formula	case	functional	nearest surface Al distance from adsorbate H [Å]
atomic H adsorbed on Al-terminated θ-CuAl2(001) precovered with 19.2 H per nm²	slab cell with a surface area of 1.46 nm²	rev-vdW-DF2	1.72